First-principles data

solid Mo(C5H5)(allyl)(CO)2 (molecular crystal, space group P21/c, 8 formula units per primitive cell, hypothetical packing copied from the Cr analogue, an ordered model of a disordered crystal) was studied in rev-vdW-DF2 (remark: this method missed its lab check on differences between like compounds; melting and decomposition are ignored; this method overstates metal-organics' vapor pressures, on average over tenfold; this functional's sublimation energies depend on the pseudopotentials), where its log10 of the vapor pressure in Pa (25 °C) equals -0.3, its log10 of the vapor pressure in Pa (75 °C) equals 1.9, its log10 of the vapor pressure in Pa (125 °C) equals 3.6 and its sublimation temperature at a vapor pressure of 1 Torr equals 353 K.
Within r2SCAN-D4//rev-vdW-DF2, Er(iPr-guan)3(s) (P-1 phase, molecular solid, 2 formula units in each primitive cell) (remark: the same calculation in rev-vdW-DF2 missed its lab check on differences between like compounds; melting and decomposition are ignored; this method overstates metal-organics' vapor pressures, on average over tenfold) is found to have a log10 of the vapor pressure in Pa (25 °C) of -4.1, a log10 of the vapor pressure in Pa (150 °C) of 2.5, a log10 of the vapor pressure in Pa (200 °C) of 4.2, a log10 of the vapor pressure in Pa (250 °C) of 5.5 and a sublimation temperature at a vapor pressure of 1 Torr of 413 K.
solid Bi(iPr)3 (molecular crystal, space group Pc, 2 formula units per primitive cell) was studied in r2SCAN-D4//rev-vdW-DF2 (remark: the same calculation in rev-vdW-DF2 missed its lab check on differences between like compounds; melting and decomposition are ignored; this method overstates metal-organics' vapor pressures, on average over tenfold; the crystal's vibrations may need more k-points), where its log10 of the vapor pressure in Pa (-25 °C) equals 0.9, its log10 of the vapor pressure in Pa (25 °C) equals 3.4, its log10 of the vapor pressure in Pa (75 °C) equals 5.3 and its sublimation temperature at a vapor pressure of 1 Torr equals 270 K.
Within r2SCAN-D4//rev-vdW-DF2, solid Ru(C11H17)(C7H5F6) (C11H17 has SMILES CCc1c(C)c(C)[c-](C)c1C, C7H5F6 has SMILES C=C(C=C([CH2-])C(F)(F)F)C(F)(F)F) (molecular crystal, space group P21, 2 formula units per primitive cell) (remark: the same calculation in rev-vdW-DF2 missed its lab check on differences between like compounds; melting and decomposition are ignored; this method overstates metal-organics' vapor pressures, on average over tenfold) is found to have a log10 of the vapor pressure in Pa (25 °C) of -0.8, a log10 of the vapor pressure in Pa (75 °C) of 1.6, a log10 of the vapor pressure in Pa (125 °C) of 3.4, a log10 of the vapor pressure in Pa (175 °C) of 4.7 and a sublimation temperature at a vapor pressure of 1 Torr of 362 K.
Within rev-vdW-DF2, solid Al(C5H7O2)3 (P21/c phase, molecular solid, 4 formula units in each primitive cell) (remark: this method missed its lab check on differences between like compounds; melting and decomposition are ignored; this method overstates metal-organics' vapor pressures, on average over tenfold; this functional's sublimation energies depend on the pseudopotentials) is found to have a log10 of the vapor pressure in Pa (25 °C) of -4.1, a log10 of the vapor pressure in Pa (75 °C) of -0.6, a log10 of the vapor pressure in Pa (125 °C) of 1.9 and a log10 of the vapor pressure in Pa (175 °C) of 3.8.
Within r2SCAN+rVV10//rev-vdW-DF2, solid Pt(C9H12F6NO2)2 (C9H12F6NO2 has SMILES COCCN=C(C)CC([O-])(C(F)(F)F)C(F)(F)F) (molecular crystal, P-1, Z = 1 per primitive cell, hypothetical packing taken from the Pd analogue) (remark: the same calculation in rev-vdW-DF2 missed its lab check on differences between like compounds; melting and decomposition are ignored) is found to have a log10 of the vapor pressure in Pa (25 °C) of -12.8, a log10 of the vapor pressure in Pa (175 °C) of -2.2, a log10 of the vapor pressure in Pa (225 °C) of -0.1, a log10 of the vapor pressure in Pa (275 °C) of 1.6 and a sublimation temperature at a vapor pressure of 1 Torr of 567 K.
solid Au(CNtBu)(CF3) (CF3 has SMILES F[C-](F)F) (ordered model of a disordered molecular solid, P21/c symmetry, primitive-cell Z = 8) was studied in PBE0-D4//rev-vdW-DF2 (remark: the same calculation in rev-vdW-DF2 missed its lab check on differences between like compounds; melting and decomposition are ignored; this method overstates metal-organics' vapor pressures, on average over tenfold; a very soft mode may overstate the entropy and pressure), where its log10 of the vapor pressure in Pa (25 °C) equals -1.9, its log10 of the vapor pressure in Pa (75 °C) equals 0.6, its log10 of the vapor pressure in Pa (125 °C) equals 2.4, its log10 of the vapor pressure in Pa (175 °C) equals 3.8 and its sublimation temperature at a vapor pressure of 1 Torr equals 389 K.
Within r2SCAN+rVV10//rev-vdW-DF2, solid Fe(C10H14O2)(CO)3 (C10H14O2 has SMILES CCCC(=O)OC1=CC=CCC1) (P21/c phase, molecular solid, 4 formula units in each primitive cell) (remark: the same calculation in rev-vdW-DF2 missed its lab check on differences between like compounds; melting and decomposition are ignored) is found to have a log10 of the vapor pressure in Pa (25 °C) of -2.8, a log10 of the vapor pressure in Pa (50 °C) of -1.3, a log10 of the vapor pressure in Pa (100 °C) of 1.1, a log10 of the vapor pressure in Pa (150 °C) of 3.0 and a sublimation temperature at a vapor pressure of 1 Torr of 398 K.